unterminated a-InGaZnO4 slab, etch step PF3(g) → F (on 1 In and 1 Zn) + PF2 (on 1 O) (PF3 breaking its P-F bond), 1.16 nm² cell
functional: r2SCAN+rVV10
remark: one patch of a glass that a learned potential made
scissile F–P bond length in the transition structure: 1.68 angstrom

bare anatase TiO2(101), etch step PF3(g) → F (on 1 Ti) + PF2 (on 1 O and 1 Ti) (PF3 breaking its P-F bond), 1.16 nm² cell
functional: r2SCAN+rVV10
scissile F–P bond length in the transition structure: 1.92 angstrom